Computed values

We ran r²SCAN on the Bi2Ag2Sr (100) surface (space group P4/nmm, #129) (4.7 Å thick film) and found that its density of states within about 0.2 eV of the Fermi level is 0.230 states/eV per atom. We ran r²SCAN on the GaRhLa (10-10) surface (space group P-62m, #189) (12.3 Å thick film) and found that its density of states within about 0.2 eV of the Fermi level is 0.720 states/eV per atom. When the ZnCuRhLa (11-20) surface (space group R3m, #160) (6.4 Å thick film) is calculated with r²SCAN, the density of states within about 0.2 eV of the Fermi level is 0.477 states/eV per atom. We ran r2SCAN+rVV10 on the (101) surface of Ta4NiP (space group P4/mcc) (7.6 Å film) and found that its density of states within about 0.2 eV of the Fermi level is 0.828 states/eV per atom. We ran r²SCAN on the La4SrTe5 (100) surface (space group I4/mmm, #139) (4.5 Å thick film) and found that its density of states within about 0.2 eV of the Fermi level is 1.237 states/eV per atom. We ran r²SCAN on the AlPt5 (010) surface (space group Cmmm, #65) (5.8 Å thick film) and found that its density of states within about 0.2 eV of the Fermi level is 0.753 states/eV per atom. We ran rev-vdW-DF2 on the Hf3Si2 (101) surface (space group P4/mbm, #127) (9.6 Å thick film) and found that its density of states within about 0.2 eV of the Fermi level is 0.773 states/eV per atom. When Mo2AlC (space group R3m) is calculated with r2SCAN+SOC, the density of states within about 0.2 eV of the Fermi level is 0.519 states/eV per atom and the mean Fermi velocity is 4.442 10⁵ m/s. When InAuAg2 (space group P3m1, #156) is calculated with WC (remark: doubtful), the density of states within about 0.2 eV of the Fermi level is 0.258 states/eV per atom and the mean Fermi velocity is 11.42 10⁵ m/s. We ran mBEEF on a film, in (100) orientation, of GaAg2Y8 (≈8-Å-thick layer with the outermost Ag substituted by Li, indices in the ordered crystal's lattice basis) and found that its density of states within about 0.2 eV of the Fermi level is 1.187 states/eV per atom. When the Pd2BaGeAs (100) surface (space group I4/mmm, #139) (4.4 Å thick film) is calculated with r²SCAN, the density of states within about 0.2 eV of the Fermi level is 0.953 states/eV per atom. When the Al5Ni2La (010) surface (space group Immm, #71) (7.0 Å thick film) is calculated with HSE12s+SOC, the density of states within about 0.2 eV of the Fermi level is 0.467 states/eV per atom. When the Pd6SiSb2 (10-10) surface (space group P-62m, #189) (6.0 Å thick film) is calculated with LDA, the density of states within about 0.2 eV of the Fermi level is 0.513 states/eV per atom. When the Fe2LaPN (100) surface (space group Cmcm, #63) (5.6 Å thick film) is calculated with r2SCAN+rVV10, the density of states within about 0.2 eV of the Fermi level is 0.864 states/eV per atom. We ran r²SCAN on the AlCu2Pd (110) surface (space group F-43m, #216) (8.3 Å thick film) (remark: doubtful) and found that its density of states within about 0.2 eV of the Fermi level is 0.281 states/eV per atom. We ran r2SCAN+rVV10 on the NbNiO4 (100) surface (space group C2/m, #12) (11.4 Å thick film) and found that its density of states within about 0.2 eV of the Fermi level is 0.165 states/eV per atom, its spin polarisation near the Fermi level is 74.23 % and its largest spin moment on one atom is 1.359 μB. We ran rMS-RPBEl on AlFe2 (space group I4/mmm, #139) and found that its density of states within about 0.2 eV of the Fermi level is 0.496 states/eV per atom, its mean Fermi velocity is 4.854 10⁵ m/s, its spin polarisation near the Fermi level is -23.69 % and its largest spin moment on one atom is 2.422 μB. We ran r²SCAN on the Pt5V4Nb (110) surface (space group P4/mmm, #123) (7.6 Å thick film) and found that its density of states within about 0.2 eV of the Fermi level is 1.132 states/eV per atom. We ran r²SCAN on the (110) surface of MgCoAs (space group Pnma) (5.0 Å film) and found that its density of states within about 0.2 eV of the Fermi level is 0.244 states/eV per atom, its spin polarisation near the Fermi level is -53.00 % and its largest spin moment on one atom is 1.623 μB. When the In3Pt2Y2 (100) surface (space group C2/m, #12) (9.5 Å thick film) is calculated with HSE06, the density of states within about 0.2 eV of the Fermi level is 0.492 states/eV per atom. When LaAu2Ag2 (space group I4/mmm) is calculated with PBEsol, the density of states within about 0.2 eV of the Fermi level is 0.411 states/eV per atom, the shear modulus (Hill average) is 26.23 GPa, the Young's modulus (Hill average) is 72.33 GPa, the elastic constant C11 is 113.9 GPa, the elastic constant C12 is 96.57 GPa and the elastic constant C13 is 81.54 GPa. When the (10-10) surface of Cu3Sn2Bi (space group P63/mmc) (10.9 Å film) is calculated with r2SCAN+SOC (remark: doubtful), the density of states within about 0.2 eV of the Fermi level is 0.359 states/eV per atom. When a (0001) film of NbRu3 (about 9 Å thick, with Co for the outermost Ru) is calculated with HSE06 (remark: doubtful), the density of states within about 0.2 eV of the Fermi level is 0.465 states/eV per atom. We ran r²SCAN on the MnP-type iridium monosilicide (110) surface (space group Pnma, #62) (8.4 Å thick film) and found that its density of states within about 0.2 eV of the Fermi level is 0.438 states/eV per atom. When the CoFe7 (11-20) surface (space group P-6m2, #187) (6.1 Å thick film) is calculated with r²SCAN (remark: doubtful: this method may have relaxed the cell to another structure than the given one), the density of states within about 0.2 eV of the Fermi level is 0.561 states/eV per atom, the spin polarisation near the Fermi level is -49.73 % and the largest spin moment on one atom is 3.211 μB. We ran GAM on the ZnLaAs2 (100) surface (space group P4/nmm, #129) (8.1 Å thick film) and found that its density of states within about 0.2 eV of the Fermi level is 0.318 states/eV per atom. When the PtRu2Ti3 (101) surface (space group P4/mmm, #123) (8.8 Å thick film) is calculated with vdW-DF3-opt1, the density of states within about 0.2 eV of the Fermi level is 0.800 states/eV per atom. We ran r²SCAN on the FeCo (110) surface (space group Pm-3m, #221) (4.0 Å thick film) and found that its density of states within about 0.2 eV of the Fermi level is 0.633 states/eV per atom, its spin polarisation near the Fermi level is -61.72 %, its largest spin moment on one atom is 3.083 μB and its orbital moment of the most magnetic element is 0.058 μB. When the AlCoMn2 (110) surface (space group P4mm, #99) (4.0 Å thick film) is calculated with PBEsol (remark: doubtful), the density of states within about 0.2 eV of the Fermi level is 0.960 states/eV per atom, the spin polarisation near the Fermi level is 18.48 % and the largest spin moment on one atom is 2.663 μB. We ran HSE06 on the (110) surface of Hf5Co4Pd (space group P4/mmm) (8.8 Å film) and found that its density of states within about 0.2 eV of the Fermi level is 0.409 states/eV per atom, its spin polarisation near the Fermi level is 18.06 % and its largest spin moment on one atom is 1.773 μB. When a film, in (010) orientation, of Co2FeB (approximately 10 Å thick, with Ni on the outermost Co sites) is calculated with r²SCAN, the density of states within about 0.2 eV of the Fermi level is 0.620 states/eV per atom, the spin polarisation near the Fermi level is -52.62 % and the largest spin moment on one atom is 2.826 μB. We ran r²SCAN on a film, in (101) orientation, of Cu3Ag2 (with a thickness of about 8 Å) and found that its density of states within about 0.2 eV of the Fermi level is 0.330 states/eV per atom.